Computed values

We ran HSE06+SOC on holes in Sc3O3(PO4) (space group R3m) and found that its S at carrier concentration 1e+18 cm⁻³ and T = 300 K is 740 μV K⁻¹, its S at carrier concentration 1e+19 cm⁻³ and T = 300 K is 542 μV K⁻¹, its S at carrier concentration 1e+20 cm⁻³ and T = 300 K is 344 μV K⁻¹ and its S at carrier concentration 1e+21 cm⁻³ and T = 300 K is 153 μV K⁻¹.
When Mg3SeS2 (space group Immm, No. 71) is calculated with r2SCAN, the highest polar longitudinal optical phonon frequency is 384 1/cm.